Calculated properties

## parallel bilayer of CdI2-type PbBr2 with its upper layer shifted 7/12 of the cell's long diagonal from AbC CaB stacking, sites lettered from the bottom, anions in capitals, AbC AbC is at 1/3
r²SCAN+rVV10 results
remark: not checked against measurements
E − E(AbC AbC): 8.69 meV per unit cell
interlayer spacing d (between the facing atomic planes): 3.099 Å

## subsurface interstitial N under the Si-terminated tetragonal WSi2(112) surface, the most weakly bound atom of an adsorbed layer of 4.8 N atoms/nm² (4 per cell), with the others left on the surface, most stable site up to 2.15 Å deep
BEEF-vdW on rescaled rev-vdW-DF2 geometries results
remark: the same calculation in rev-vdW-DF2 missed its lab check on pure metals
energy with respect to surface-adsorbed N: 1.79 eV

## Ta(NMe2)5 adsorbed on bare GaN(10-10), coverage 0.55 per nm², reacted: split into TaC8H24N4 (on Ga and N) and C2H6N (on Ga), 1 Ta-N bond opened
rev-vdW-DF2//r²SCAN+rVV10 results
remark: not checked against measurements; other products may be lower
adsorption energy of the reacted state relative to the gas-phase molecule (negative if exothermic): -2.06 eV

## amorphous In-Zn oxide (In:Zn = 5:1), O atom (bonded to 4 In at 2.10 to 2.39 Å), defect-free, quenched sample 3
LAK on r²SCAN geometries results
remark: such values missed their lab check; a learned potential made the glass; the sign means little, as η is near 1
¹⁷O quadrupolar coupling constant C_Q: 1.26 MHz